Within PET-OMAD-S (machine-learned potential), CaSr<sub>4</sub> (R-3m, no. 166) is found to have an elastic constant C44 of 5.98 GPa, a Poisson's ratio (Hill average) of 0.271, a longitudinal speed of sound in a polycrystal of 2.870 km/s, a transverse speed of sound in a polycrystal of 1.609 km/s and an elastic Debye temperature of 145.3 K.
Zr4O7Te (Pmm2) (-2.4% uniaxial strain along [010]) was studied in PBEsol, where its volume equals 13.9 Å³ per atom.